| crystal | space group | case | theory | remark | result |
|---|---|---|---|---|---|
| aqueous cleavage of the Al-O bond of Al(OH)2(H2O)-OSi(OH)3 (a cluster model of a silicate of Al) by oxalic acid | - | microsolvated by 3 extra waters, 1 mol/L etchant, metal binds the entering ligand first | r2SCAN-D4/SMD//B3LYP-D4 | this method missed its lab check; includes the metal's uptake of water; the metal may hold too few waters; forms with a further bridge, which can be much lower, were left out | free-energy change from the separated reactants to the third intermediate at 25 °C (scissile bond intact, incoming non-water group coordinated to the metal) -63.6 kJ/mol; TS4 Gibbs energy ΔG referenced to the separate reactants at 25 °C (Al–O bond rupture) -41.3 kJ/mol; free energy of the product complex with respect to the isolated reactants at 25 °C -54.7 kJ/mol |
| tantalum heminitride (Ta2N) | P-3m1 | r²SCAN geometry | HSE06 + Boltzmann transport with a constant mean free path | the same calculation in r2SCAN missed its lab check | apparent Hall density at T = 295 K based on the magnitude of the average RH 8.86 ×10²² cm⁻³; ratio of Hall mobility to mean free path (in nm) at 295 K 0.705 cm²/(V s) |
| polar dissociation of an isolated BCl3(NH3) molecule to BCl2(NH3)⁺ and Cl⁻ by electron impact | - | - | CCSD(T)//ωB97X-D3(BJ) | not checked against measurements | Eth (thermochemical, 0 K) 7.02 eV |
| platinum adatom on free-standing single-layer 1T-HfS2 | - | - | r2SCAN+rVV10 | - | thermodynamically stable charge state with the Fermi level at mid-gap 0.00 e |
| atomic Cl on the mixed Co/Si-terminated CoSi(100) surface | - | - | RPBE//rev-vdW-DF2 | the same calculation in rev-vdW-DF2 missed its lab check | binding energy to the surface (negative if bound) -3.01 eV; formation energy with HCl(g) and H2(g) as reference states -0.81 eV |
| solid Zn2(C7H14NS2)4 (C7H14NS2 has SMILES CCCCCCNC(=S)[S-]) | - | molecular solid, space group: P-1, formula units per primitive cell: 1 | rev-vdW-DF2 | - | density 1.493 g/cm³ |
| CH2NH2* dissociation into CH2* and NH2* on Mo(321) | - | - | optB88-vdW//rev-vdW-DF2 | not checked against measurements | energy change of the surface reaction, each species adsorbed on its own -1.11 eV |
| titanium(III) nitride (TiN) | Fm-3m | (553) face, off-axis (111) (N termination), non-reconstructed, step termination of second-lowest PBEsol energy at midpoint μ, min. coordination 2 at N, nitrogen surplus of 0.33 atoms/period after accounting for bulk and terraces | RPBE on rescaled PBEsol geometries | not checked against measurements; a single point with large forces left, so relaxing it would change the energy; may include a rearrangement that the flat terrace's cell can't make | E_surf (chemical potentials midway between the pure elements' limits) 3.7 J m-2 |
| aqueous-phase deprotonation step [ZnCl2(H2O)2] → [ZnCl2(OH)(H2O)]⁻ + H⁺ | - | - | ωB97M-V/SMD//B3LYP-D4 with no outer waters and a literature proton hydration energy | this method missed its lab check; the method's mean absolute error on like measurements is 4.1 log units | ionisation constant pKa at 25 °C 7.2; ΔG°_rxn(25 °C) 40.9 kJ/mol |
| amorphous Si44O66 (SiOₓ, x = 1.5) | - | reaction Si-O + H2O → Si-OH + H-O of one molecule with one Si-O bond, after reaction at a typical 1.6 Å bond between the Si under attack (4 O neighbors) and the leaving O (2 Si neighbors, bond angle 156°) | r2SCAN+rVV10 | the glass is a bond-switching model; the attacked bond doesn't fully break | distance of the departing oxygen atom from the attacked silicon atom 1.92 Å; distance between the attacked Si and the O of the molecule 1.68 Å; distance between the O of the molecule and the transferred H 3.19 Å; leaving O–transferred H separation 0.99 Å |
| 5-layer stack of WSe2 in AbA CaC AbA BcB CaC stacking | - | site order: bottom to top, uppercase = anion | HSE06-D3(BJ) on r2SCAN+rVV10 geometries | not checked against measurements | electrostatic potential difference (vacuum above minus vacuum below) -92.7 mV; 2D electric polarization along the upward surface normal -0.821 pC/m |
| MnP-type nickel monosilicide | Pnma | Ti replacing Ni | r2SCAN | not checked against measurements | P_min, lowest principal value of the elastic dipole tensor Pij (P > 0 for expansion) 9.1 eV; intermediate eigenvalue of the elastic dipole tensor (positive for lattice expansion) 9.5 eV; maximum eigenvalue of the elastic dipole tensor Pij (positive = expansive) 11.8 eV |
| an adlayer of NH3 on Si/Ti-terminated Ti5Si3(0001) | - | 1.44 nm² cell | r2SCAN+rVV10//rev-vdW-DF2 | not checked against measurements; a forced packing, past saturation; run without spin, with rev-vdW-DF2's change with spin added; the program warned about an electronic state | average binding energy per adsorbate at 6.9 per nm², with negative meaning bound -0.83 eV |
| monoclinic HfO2 | P21/c | vacancy of O, on the O site with 3 Hf neighbours at a mean 2.08 Å, net spin 0 μB at charge +2 and 1 μB at charge +1 | HISS | the host also self-traps holes; such values missed their lab check | emission linewidth at 0 K for hole capture by the +1 charge state 0.53 eV |
| gas-phase dissociative ionization e⁻ + Ge(OEt)4 → Ge(OEt)3 + OEt⁺ (rearranged) + 2 e⁻ | - | - | r2SCAN-D4//ωB97X-D3(BJ) | not checked against measurements | Eth (thermochemical, 0 K) 10.01 eV |
| gas-phase dissociation Hf(NMe2)(OMe) → Hf(OMe) + NMe2 | - | - | CCSD(T)//ωB97X-D3(BJ) | not checked against measurements | bond dissociation energy at 0 K 3.96 eV |